1. ScZn3InO6 (R3m), Cd substituting for In, 1 in 4: r²SCAN+D3(BJ) net spin magnetization integrated over the cell 0.999 Bohr magnetons, maximum local spin moment 0.137 Bohr magnetons
2. Sc2S3 (Fddd), Si substituting for S (site 2 of 2), 1 in 24: PBEsol net spin magnetization integrated over the cell 2.052 Bohr magnetons, maximum local spin moment 0.682 Bohr magnetons
3. zinc aluminate spinel (Fd-3m, No. 227), Ni(Al) center, substitution level 1/16: PBEsol+SOC net spin magnetization integrated over the cell 1 Bohr magnetons, maximum local spin moment 0.722 Bohr magnetons, maximum absolute site-resolved orbital moment m_orb 0.029 Bohr magnetons
4. rutile-type silicon(IV) oxide, P(Si) center, substitution level 1/8: PBEsol+SOC (remark: doubtful) net spin magnetization integrated over the cell 0.500 Bohr magnetons, maximum local spin moment 0.176 Bohr magnetons, maximum absolute site-resolved orbital moment m_orb 0.000 Bohr magnetons
5. Ta2Cu3Tl3S8 (P1, No. 1), Cd(Cu) center (site 2 of 2), substitution level 1/6: vdW-DF-C09 net spin magnetization integrated over the cell 0.970 Bohr magnetons, maximum local spin moment 0.204 Bohr magnetons
6. GeS2 (I-42d), Sb substituting for Ge, 1 in 16: LDA net spin magnetization integrated over the cell 0.994 Bohr magnetons, maximum local spin moment 0.111 Bohr magnetons
7. wurtzite-derived magnesium germanium nitride, Cd(Ge) center, substitution level 1/8: rSCAN net spin magnetization integrated over the cell 2 Bohr magnetons, maximum local spin moment 0.396 Bohr magnetons
8. In3Ga5N8 (Pm), neutral Ga vacancy (site 4 of 5), 32-atom cell: r2SCAN net spin magnetization integrated over the cell 3 Bohr magnetons, maximum local spin moment 0.667 Bohr magnetons
9. M-type lutetium orthotantalate (C2/c, No. 15), Zn(Ta) center, substitution level 1/4: r²SCAN+rVV10 net spin magnetization integrated over the cell 3 Bohr magnetons, maximum local spin moment 0.766 Bohr magnetons
10. In5Ga2P3As4 (Cm), neutral In vacancy (site 3 of 5), 42-atom cell: r²SCAN+D3(BJ)-ATM (remark: doubtful: the moment doesn't fit the electron count, so bands are partly filled on this k-mesh) net spin magnetization integrated over the cell 0.556 Bohr magnetons, maximum local spin moment 0.182 Bohr magnetons
11. platinous sulfide (PtS) (P4_2/mmc, No. 131), Mo(Pt) center, 12.5% Mo-doped: PBEsol+SOC (remark: doubtful: the moment doesn't fit the electron count, so bands are partly filled on this k-mesh) net spin magnetization integrated over the cell 3.524 Bohr magnetons, maximum local spin moment 2.531 Bohr magnetons, maximum absolute site-resolved orbital moment m_orb 0.056 Bohr magnetons
12. AlGaInP3 (P1, No. 1), P(i)[0] center, supercell of 24 atoms: PBEsol (remark: doubtful) net spin magnetization integrated over the cell 0.108 Bohr magnetons, maximum local spin moment 0.018 Bohr magnetons
13. Fe3MnSi8 (P4/mmm, No. 123), As(Si) center (site 1 of 4), 6.25% As-doped: PBEsol (remark: doubtful) net spin magnetization integrated over the cell 0.316 Bohr magnetons
14. Pb6S5Se (P-3m1, No. 164), N(S) center (site 2 of 3), substitution level 1/15: DD-PBE0 (remark: doubtful) net spin magnetization integrated over the cell 0.987 Bohr magnetons, maximum local spin moment 0.092 Bohr magnetons
15. Fe4ZnMnO8 (F-43m, No. 216), Pt(Fe) center, substitution level 1/8: r²SCAN+rVV10 net spin magnetization integrated over the cell 44 Bohr magnetons, maximum local spin moment 4.235 Bohr magnetons
16. Ca2LaFeO6 (R-3), Mn substituting for Fe, 1 in 4: r2SCAN (remark: not the ground state; doubtful) net spin magnetization integrated over the cell 11.09 Bohr magnetons